{"formula": "indium replacing silicon at site 1 (surrounded by 2 Ge and 2 Si) in atomic layer 3 of sample 10 of an amorphous Ti0.50(Si,Ge)0.50 contact on Si0.5Ge0.5", "xc": "r2SCAN (VASP, relaxed)", "E_seg relative to the bulk [eV]": -0.478, "change in n-type Schottky barrier height [eV]": 0.358, "ΔV on dopant incorporation [Å3]": 2.57}
{"formula": "Si-site P at the junction of amorphous Zr0.50Si0.50 with Si (sample no. 2, layer 2, site no. 2, local environment: 1 Zr, 4 Si)", "xc": "HSE06 with spin–orbit coupling", "E_seg relative to the bulk [eV]": -0.695, "change in n-type Schottky barrier height [eV]": -0.150}
{"formula": "As for Si in plane 2 (site 1, with 4 Si as neighbours) at a contact of amorphous Ti0.50Si0.50 on Si, sample 21", "xc": "r2SCAN (our DFT code, unrelaxed)", "E_seg relative to the bulk [eV]": -0.616, "change in n-type Schottky barrier height [eV]": -0.457}
{"formula": "boron impurity replacing the silicon atom at site 3 (surrounded by 4 Ti and 2 Si) in atomic plane 1 of sample 6 of an amorphous Ti0.50(Si,Ge)0.50 contact to Si0.5Ge0.5", "xc": "PET-MAD (a learned potential, unrelaxed)", "E_seg relative to the bulk [eV]": 0.0877}
{"formula": "sample 2 of the contact of amorphous Mo0.33Si0.67 on silicon with Si replaced by In at plane 2, site 4 (4 Si neighbours)", "xc": "HSE06 (VASP, unrelaxed)", "E_seg relative to the bulk [eV]": -0.956, "change in n-type Schottky barrier height [eV]": 0.160}
{"formula": "sample 4 of the contact of amorphous Ti0.33Si0.67 on silicon with Si replaced by In at plane 2, site 3 (4 Si neighbours)", "xc": "PET-MAD (a learned potential, unrelaxed)", "E_seg relative to the bulk [eV]": -0.241}
{"formula": "Si-site Sn at the junction of amorphous Zr0.50Si0.50 with Si (sample no. 2, layer 2, site no. 2, local environment: 1 Zr, 4 Si)", "xc": "r2SCAN (VASP, relaxed)", "E_seg relative to the bulk [eV]": -0.443, "change in n-type Schottky barrier height [eV]": -0.0116, "ΔV on dopant incorporation [Å3]": 8.82}
{"formula": "a-Ti0.62(Si,Ge)0.38/Si0.5Ge0.5 junction (sample 1) with one Ge atom of the amorphous film (site 7, next to 8 Ti and 1 Si) replaced by As", "xc": "HSE06 with spin–orbit coupling", "E_seg relative to the bulk [eV]": -1.49, "change in n-type Schottky barrier height [eV]": 0.0119}